Calculated properties

With r2SCAN meta-GGA, we obtain for Sc2Ni3Rh3 (space group Pmmm) a mean interband ε2 from 800 to 2500 nm of 42.
With r2SCAN meta-GGA, we obtain for Sc2RhAs2 (space group P63/mmc) a mean interband ε2 from 800 to 2500 nm of 14.
Calculations on Y2Zn3Ga5 (space group Ibam) with r2SCAN meta-GGA yield a mean interband ε2 from 800 to 2500 nm of 38.
Calculations on Hf2AlB6 (space group P6/mmm) with r2SCAN meta-GGA yield a mean interband ε2 from 800 to 2500 nm of 14.
Calculations on ScNiC2 (space group P4/nmm) with r2SCAN meta-GGA yield a mean interband ε2 from 800 to 2500 nm of 15.
Calculations on Ti2IrPd2PtAl2 (space group P-4m2) with r2SCAN meta-GGA yield a mean interband ε2 from 800 to 2500 nm of 32.
Calculations on ScTi3Ir4 (space group P4/mmm) with r2SCAN meta-GGA yield a mean interband ε2 from 800 to 2500 nm of 20.
Calculations on CuAg2Au9 (space group P4/mmm) with r2SCAN meta-GGA yield a mean interband ε2 from 800 to 2500 nm of 11.
Calculations on HfTcSn (space group I4/mmm) with r2SCAN meta-GGA yield a mean interband ε2 from 800 to 2500 nm of 15.
Calculations on PdCu2Au2Zn2 (space group C2/m) with r2SCAN meta-GGA yield a mean interband ε2 from 800 to 2500 nm of 25.
Calculations on Ba5La3Se8 (space group R-3m) with r²SCAN+rVV10 yield a mean interband ε2 from 800 to 2500 nm of 1.1.
Calculations on Pd3Bi (space group Pmmn) with r2SCAN meta-GGA yield a mean interband ε2 from 800 to 2500 nm of 42.